{"formula": "tetragonal Al11Nb2Ti3", "sg": "P4mm", "xc": "PET-MAD-S 1.6 (machine-learned potential)", "wavenumber of the lowest-lying optical phonon at the Brillouin zone centre (negative if imaginary) [cm^-1]": 87.80}
{"formula": "cubic Ga4N", "sg": "Pm-3m", "case": "on the lattice of Ni4N", "xc": "PET-OMat-S (machine-learned potential)", "wavenumber of the lowest-lying optical phonon at the Brillouin zone centre (negative if imaginary) [cm^-1]": -95.87}
{"formula": "Zr2VRu3Si3", "sg": "Amm2", "xc": "SevenNet-0 (machine-learned potential)", "wavenumber of the lowest-lying optical phonon at the Brillouin zone centre (negative if imaginary) [cm^-1]": 97.43}
{"formula": "monoclinic Zr2N2O", "sg": "P2_1/m", "case": "-3% biaxial strain in the (001) plane", "xc": "DFT-PBE", "wavenumber of the lowest-lying optical phonon at the Brillouin zone centre (negative if imaginary) [cm^-1]": -125.5}
{"formula": "cubic AlPtNb6", "sg": "Pm-3", "xc": "PET-OMat-S (machine-learned potential)", "wavenumber of the lowest-lying optical phonon at the Brillouin zone centre (negative if imaginary) [cm^-1]": 102.0}
{"formula": "orthorhombic ordered Sn0.25Si0.75C", "sg": "Amm2", "case": "-1.6% uniaxial strain along [100]", "xc": "DFT-PBEsol", "wavenumber of the lowest-lying optical phonon at the Brillouin zone centre (negative if imaginary) [cm^-1]": 149.8}
{"formula": "tetragonal CdRbSb", "sg": "P4/nmm", "xc": "vdW-DF-cx", "wavenumber of the lowest-lying optical phonon at the Brillouin zone centre (negative if imaginary) [cm^-1]": 39.71}
{"formula": "BeZnSeTe", "sg": "P3m1", "xc": "PET-MAD-S 1.6 (machine-learned potential)", "wavenumber of the lowest-lying optical phonon at the Brillouin zone centre (negative if imaginary) [cm^-1]": 67.42}
{"formula": "monoclinic Al2InYN4", "sg": "Cm", "xc": "DFT-PBE", "wavenumber of the lowest-lying optical phonon at the Brillouin zone centre (negative if imaginary) [cm^-1]": -174.4, "average high-frequency dielectric constant": 7.788, "polarization-averaged long-wavelength refractive index": 2.791}
{"formula": "PrN", "sg": "Fm-3m", "case": "-0.5% biaxial strain in the (001) plane", "xc": "SevenNet-0 (machine-learned potential)", "wavenumber of the lowest-lying optical phonon at the Brillouin zone centre (negative if imaginary) [cm^-1]": 159.7}
{"formula": "PtSe2", "case": "nanosheet, +1% uniaxial strain in its plane, at right angles to a shortest lattice vector", "xc": "DFT-PBEsol", "wavenumber of the lowest-lying optical phonon at the Brillouin zone centre (negative if imaginary) [cm^-1]": 176.7}
{"formula": "orthorhombic ZrMgN2", "sg": "Ima2", "xc": "PET-MAD-S 1.6 (machine-learned potential)", "wavenumber of the lowest-lying optical phonon at the Brillouin zone centre (negative if imaginary) [cm^-1]": -177.4}
{"formula": "ZrNCl", "case": "nanosheet, -2.4% biaxial strain in its plane", "xc": "WC", "wavenumber of the lowest-lying optical phonon at the Brillouin zone centre (negative if imaginary) [cm^-1]": 61.18}
{"formula": "orthorhombic BiNaSTe", "sg": "Pmm2", "xc": "PET-OMAD-S (machine-learned potential)", "wavenumber of the lowest-lying optical phonon at the Brillouin zone centre (negative if imaginary) [cm^-1]": -187.9}
{"formula": "hexagonal ordered W0.5Mo0.5STe", "sg": "P-6m2", "case": "+1% uniaxial strain along [0001], other dimensions held", "xc": "PBE+D3(BJ)", "wavenumber of the lowest-lying optical phonon at the Brillouin zone centre (negative if imaginary) [cm^-1]": 32.78}
{"formula": "rhombohedral AlInO3", "sg": "R3c", "xc": "DFT-r2SCAN", "wavenumber of the lowest-lying optical phonon at the Brillouin zone centre (negative if imaginary) [cm^-1]": 151.0}